Calculated properties

formula	space group	method	remark	result	measured
ScNiSb(100)/Si(100) heterointerface	-	r²SCAN+rVV10 with HSE06 band edges	-	valence band offset (ScNiSb relative to Si) 0.338 eV; conduction band offset (ScNiSb relative to Si) -0.417 eV	-
V6Ga2N	P-3m1	DFT (r2SCAN)	-	cell volume per atom 13 Å3/atom	-
trigonal Pr2O3(0001)/Si(111) heterointerface	-	r²SCAN+rVV10 with HSE06 band edges	4f levels left out	valence band offset (Pr2O3 relative to Si) -3.50 eV; conduction band offset (Pr2O3 relative to Si) 0.584 eV	the interface of Si with Pr2O3: valence band offset 1.1 eV (in size, film, XPS), conduction band offset 1.1 eV (Pr2O3's edge is the higher)
2D heterostructure PdSe2/ZrNI	-	r²SCAN+rVV10	-	interface binding energy 14.5 meV/Å²; interfacial distance 3.50 Å; interfacial dipole 0.122 eV	-